Simulation summary

With rev-vdW-DF2, we obtain for Zr(cyclo[CCHCHCHCH])Cl3 adsorbed on Al-terminated D023-ZrAl3(110) (remark: this method missed its lab check) a formation energy (against Zr(s), CH4(g), HCl(g) and H2(g)) of -1.23 eV.

With binary-encounter-Bethe (BEB) theory on G0W0 levels//ωB97X-D3(BJ), we obtain for gaseous P(NEtMe)2(OH) (name: bis(ethylmethylamino)(hydroxy)phosphine) (remark: not checked against measurements) an electron energy at the peak of the ionization cross section of 74 eV.

With HSE06 ΔSCF on r2SCAN geometries, we obtain for a defect pair of a N atom occupying a P lattice site and a P monovacancy in zinc blende GaP in No. 216 (charge +1, atom: P with 4 Ga at 2.34 to 2.40 Å, 3.8 Å from the defect) (remark: such values missed their lab check, which had only other elements; one k-point can split like atoms by about 0.3 eV) a core-level P 2p binding-energy shift (relative to the perfect crystal) of 0.49 eV.

Calculations on O-vacancy defect near the interface between SiO2 and Si(110) (0.1 Å into the Si from interface 1, total charge 0, reaction: Si-Si + H2 → Si-H + H-Si) with r2SCAN (remark: one path at one site in one model; not checked against measurements) yield an energy of the initial state relative to the neutral site alone and H2 in the gas of 0.04 eV, an energy of the transition state relative to the neutral site alone and H2 in the gas of 2.23 eV and an energy of the final state relative to the neutral site alone and H2 in the gas of -0.17 eV.

With TASK, we obtain for near-interfacial O_i defect in an a-HfO2/a-In2O3 stack (2.9 Å into amorphous In2O3 from interface 2, bonded to 1 Hf + 2 In at charge +1 and to 4 In at charge -2) (remark: one site in one model; the defect moves or rebonds away from this site; not converged with the cell's size; its depth differs with its charge; the same calculation in HSE06 missed its lab check) an effective correlation energy U (charge -1) of -1.09 eV.

Calculations on the reactant-side complex (gas-phase ligand exchange, TaH2I3 + BH3 → TaH3I2 + BH2I) (spin singlet) with PW6B95-D3(BJ)//ωB97X-D3(BJ) (remark: not checked against measurements) yield an enthalpy at 298 K relative to the separated reactants of -188.8 kJ/mol.

Calculations on the In recoil in ordered In0.5Ga0.5As (CuAu-type ordered zincblende, As_4 first-neighbour shell, 144 atoms, T = 0 K, direction about 3° from [100] and 56° to the closest bond, passing 1.9 Å from the As atom 4.5 Å ahead, one MD run with a 18.8 eV recoil) with r2SCAN molecular dynamics yield a time of the highest potential energy of 219.3 fs, a distance of the struck atom from its site (at the highest potential energy) of 4.02 Å, a closest As-As approach in the cell of 2.88 Å, a closest As-Ga approach in the cell of 2.14 Å, a closest As-In approach in the cell of 2.22 Å and a closest Ga-Ga approach in the cell of 3.51 Å.

Calculations on the band of the antisymmetric Ir-O stretch of O bonded to three Ir (2 modes per cell) at the reacting site after the step RuO4 → RuO3* + O* on bare (111)-oriented Ir (cell area 1.0 nm²) with PBEsol (remark: such values missed their lab check in r2SCAN+rVV10; the product may have lower forms) yield a harmonic wavenumber (intensity-weighted mean) of 366 cm-1.

With CCSD(T) with measured sublimation enthalpies and rev-vdW-DF2's formation energy of the solid, we obtain for the reaction Ti(N(CH3)2)4(g) + 1/3 Si3H8(g) → TiSi(s) + 4 CH3NCH2(g) + 10/3 H2(g) a reaction enthalpy at 298 K of 4.04 eV.

Calculations on an intermediate of the gas-phase ligand exchange WO2Cl2 + AlH(CH3)2 → WH(O)2Cl + Al(CH3)2Cl (singlet, with both the old and the new bonds) with ωB97X-D3(BJ) yield a W-Cl distance (bond that the reaction breaks) of 2.51 Å, a W-Cl Mayer bond order (bond that the reaction breaks) of 0.52, a Al-H distance (bond that the reaction breaks) of 1.74 Å, a Al-H Mayer bond order (bond that the reaction breaks) of 0.39, a W-H distance (bond that the reaction forms) of 1.81 Å and a W-H Mayer bond order (bond that the reaction forms) of 0.51.

With r2SCAN, we obtain for vacancy-mediated migration of Os in Ni2Al3 in No. 164 (Al-site species + V_Al pair, chemical-potential range cut off by elemental precipitation or spontaneous vacancies, stability against other compounds not imposed) (remark: this method missed its lab check; diffusion in real samples may be far faster) an activation energy of diffusion with equilibrium vacancies (Ni-rich) of 3.35 eV and an activation energy of diffusion with equilibrium vacancies (Al-rich) of 4.41 eV.

With rev-vdW-DF2 on r2SCAN+rVV10 geometries, we obtain for one triplet O2 molecule in Sc2O3 (amorphous) (at one cell's bottleneck, in a ring of 4 Sc and 4 O atoms, centred 1.84 Å from the nearest atom of the undisturbed glass, closest contact O to O 2.08 Å) (remark: not checked against measurements; a learned potential made the glass; bonds of the glass change; the search can miss sites where the gas takes an electron or reacts; for the intact gas, which may also react with the glass; the gas is partly an ion, which semilocal DFT favours; some of the gas's spin passes to the glass; a lower path may be missing) a barrier to permeation (highest point of the easiest path through the glass, relative to the free gas) of 4.02 eV and a barrier to diffusion (highest point of the easiest path through the glass, relative to the lowest site) of 2.68 eV.

Calculations on the etch step (*Ge)2(*GeH)Ge(OH) + HF(g) → (*Ge)2GeF(OH) + *GeH2 (HF breaking the Ge-Ge dimer bond) on Ge(100)-(2×1), with one OH and one H on each dimer, and every OH on the same side of the row (at the Ge that starts bonded to O at 1.80, Ge at 2.44, Ge at 2.45 and Ge at 2.51 Å, whose 2.51 Å bond breaks, 1.28 nm² cell) with r2SCAN+rVV10 yield a zero-point correction to the activation barrier (from the adsorbed state) of -0.10 eV, a zero-point correction to the transition-state energy (relative to the separated reactants) of 0.00 eV, a zero-point correction to the adsorption energy before reaction of 0.09 eV and a zero-point correction to the reaction energy (from the separated reactants to the product) of 0.01 eV.

With a mean-field microkinetic model on optB88-vdW//rev-vdW-DF2 (worse than guessing on published processes), we obtain for thermal ALD of CoAl on Al/Co-terminated CoAl(110) from Co(tmeda)Cl2, then Al(CH3CH(CH2)CH3)3 (doses: 10 Pa for 2 s then 100 Pa for 10 s, with 5 s purges, tmeda: tetramethylethylenediamine) (remark: this model missed its lab check; the model has no sink for the precursor's carbon, so any that stays limits growth; no growth of CoAl, with solid C favoured; that may be false, as this functional puts deposition too far uphill) a net Al growth per cycle (100 °C) of 0.00 atoms/nm², a net Co growth per cycle (100 °C) of 0.00 atoms/nm², a net Al growth per cycle (200 °C) of 0.00 atoms/nm², a net Co growth per cycle (200 °C) of 0.00 atoms/nm², a net Al growth per cycle (300 °C) of 0.00 atoms/nm² and a net Co growth per cycle (300 °C) of 0.00 atoms/nm².

Calculations on a defect pair of a Zn atom occupying an Al lattice site and interstitial H in alpha-Al2O3 in No. 167 (charge -1, spin 1/2, about C3 symmetry, nucleus: Al with 6 O at 1.85 to 1.98 Å, 3.68 Å from the atom with the most spin, mean of 3 alike) with PBEsol on HSE06 geometries (remark: this charge is never the stable one; the isotropic part lacks core polarization) yield an isotropic ²⁷Al hyperfine coupling a of 8.34 MHz and an axial ²⁷Al hyperfine coupling b (A∥ = a + 2b) of 0.71 MHz.

Calculations on a defect pair of a C atom occupying an O lattice site and a Ge atom occupying a Ga lattice site in beta-Ga2O3 in No. 12 (charge 0, spin 1/2, on the Ga site with 4 O at a mean 1.84 Å and the O site with 3 Ga at a mean 1.87 Å, about C1 symmetry, nucleus: O with 3 Ga at 1.85 to 1.94 Å, 2.96 Å from the atom with the most spin) with DD-PBE0 on HSE06 geometries yield an isotropic ¹⁷O hyperfine coupling a of -11.5 MHz, an axial ¹⁷O hyperfine coupling b (A∥ = a + 2b) of -4.58 MHz, a quadrupole coupling eQVzz/h of ¹⁷O of 6.62 MHz and a net spin on the atom (in its Voronoi cell) of 0.031 electrons.